Computed values

Within CCSD(T) with measured sublimation enthalpies, the reaction Ru(CH2CHCHCH2)(PhEt)(g) + 24 H2O(g) → Ru(s) + 12 CO2(g) + 32 H2(g) (PhEt: ethylbenzene) is found to have a reaction enthalpy at 298 K of 9.90 eV.
Within CCSD(T) with measured sublimation enthalpies, the reaction MoH2(EtCp)2(g) + 9 CH3OH(g) → Mo(s) + 9 CO(g) + 14 CH4(g) is found to have a reaction enthalpy at 298 K of -4.12 eV.